Computed values

When Ta2Al3Si in Fmmm is calculated with PET-MAD-S 1.6 (machine-learned potential) (remark: without LO-TO splitting), the ω<sub>max</sub>(Γ) is 397 cm⁻¹. When Al1 As1 In1 P1 in Cm is calculated with DFT-PBEsol (remark: without LO-TO splitting), the ω<sub>max</sub>(Γ) is 409 cm⁻¹. When B1 In2 N1 P2 in Cm is calculated with PET-MAD-S 1.6 (machine-learned potential) (remark: without LO-TO splitting), the ω<sub>max</sub>(Γ) is 907 cm⁻¹. When B2 CoGa (under 6 GPa) is calculated with DFT-PBEsol (remark: without LO-TO splitting), the ω<sub>max</sub>(Γ) is 260 cm⁻¹.